compound & symmetry & theory & remark & result \\
\hline
MnFePtNi & #44 & r2SCAN & doubtful: it relaxed to a cell whose proportions differ from the given one's by over 8% & bulk modulus 172 GPa \\
CeIrAl4Sn2 & #123 & PET-OMat-S (machine-learned potential) & - & softest optical mode frequency at q = 0 (negative if unstable) -34.35 1/cm \\